Computed values

Calculations on N on O's site near the interface of amorphous SiO2 on amorphous InGaZnO4 (model 2) (3.5 Å into the amorphous InGaZnO4 from interface 1) with TASK (remark: one site in one model; the same calculation in HSE06 missed its lab check) yield a Fermi level above the amorphous InGaZnO₄ VBM at which charge states +1 and -1 have equal formation energy of 0.15 eV.
With r2SCAN meta-GGA, we obtain for HfO₂ in the polar orthorhombic phase (space group Pca2_1, No. 29) with uncompensated V_O on 3.12% of O sites (epitaxial (111) film, -2% in-plane biaxial strain, Hf₃₂O₆₂ supercell, single domain, 1 = long axis, 3 = direction of P with fluorite as reference) (remark: not checked against measurements) an elastic stiffness coefficient c44 (Voigt notation) of 100 GPa, an elastic stiffness coefficient c55 (Voigt notation) of 104 GPa and an elastic stiffness coefficient c66 (Voigt notation) of 147 GPa.